Simulation summary

AM05 gives LaRhZnGe2 (I-4m2) a computed bandgap energy of 0.00 eV.

r2SCAN meta-GGA predicts that As1 S2 Y3 (P-3m1) has a N(E) within ~0.4 eV of E<sub>F</sub> of 0.367 states/eV per atom.

CHGNet 0.3.0 (machine-learned potential) predicts that CuMnAs (P4/nmm) (-1% biaxial strain in the (001) plane) (remark: not the ground state; without LO-TO splitting) has a top zone-centre optical mode of 198 cm-1.

DFT (PBEsol) predicts that K2NiF4-type Rb2ZnF4 (I4/mmm) has a computed direct band gap of 5.554 eV.